Calculated properties

[HSE06 on r2SCAN geometries] amorphous InGaZnO4 cooled from the melt at 3 K/ps, O atom (bonded to 2 Ga and 1 Zn; 3.37 Å from the defect) at an O vacancy holding one H (charge +1; as H on metal; the missing O was bonded to 1 Ga and 3 Zn; nearest metals Ga at 1.8 Å, Zn at 1.9 Å, Zn at 2.9 Å, Zn at 3.1 Å and Ga at 3.3 Å) (remark: such values missed their lab check; a learned potential made the glass; includes a lasting rearrangement of the glass): ¹⁷O quadrupole coupling C_Q (eQV_zz/h) = 4.78 MHz
[r²SCAN] a-InGaZnO (In:Ga:Zn = 1:2:1), O atom (bonded to 2 In and 1 Ga; 3.22 Å from the defect) at an O vacancy (charge 0; the missing O was bonded to 1 In, 2 Ga and 1 Zn; nearest metals Ga at 1.6 Å, In at 1.7 Å, Ga at 2.5 Å, Zn at 2.6 Å and In at 3.8 Å) (remark: such values missed their lab check; a learned potential made the glass): ¹⁷O quadrupole coupling C_Q (eQV_zz/h) = 4.30 MHz, asymmetry parameter of the nuclear quadrupole interaction = 0.57
[LAK on r2SCAN geometries] a-InGaZnO (In:Ga:Zn = 5:1:6), O atom (bonded to 1 In and 2 Zn; 3.73 Å from the defect) at interstitial H (charge -1; as a hydroxyl; nearest metals Zn at 2.4 Å, Zn at 2.5 Å, In at 2.5 Å, Zn at 2.5 Å and In at 2.9 Å) (remark: such values missed their lab check; a learned potential made the glass; metals trap two of the electrons, and in HSE06 such forms are almost never as stable as charge +1; includes a lasting rearrangement of the glass): ¹⁷O quadrupole coupling C_Q (eQV_zz/h) = 3.93 MHz
[r²SCAN] a-InGaZnO (In:Ga:Zn = 2:2:1), O atom (bonded to 2 In and 2 Ga; to 2 In and 1 Ga without the defect; 3.28 Å from the defect) at interstitial H (charge +1; as a hydroxyl; nearest metals Ga at 2.3 Å, Ga at 2.4 Å, Ga at 2.6 Å, Zn at 2.7 Å and In at 2.7 Å) (remark: such values missed their lab check; a learned potential made the glass): ¹⁷O quadrupole coupling C_Q (eQV_zz/h) = -3.18 MHz, asymmetry parameter of the nuclear quadrupole interaction = 0.85